Computed values

low-cristobalite SiO₂(101) (single-silanol coverage: 4.9 nm⁻²), band of the Si-O stretch of OH bonded to Si and Zn (one mode per cell) at the reacting site before the step Zn-O-H* + HfCl4 → Zn-O-HfCl3* + HCl (earlier: ZnMe2 binds at O-H and loses Me as CH4, then H2O replaces the grafted group's Me with OH, releasing CH4), in-plane cell area of 1.6 nm²
functional: r²SCAN+rVV10
remark: not checked against measurements
infrared intensity I_⊥ (per cell, field perpendicular to the surface plane): 31 km/mol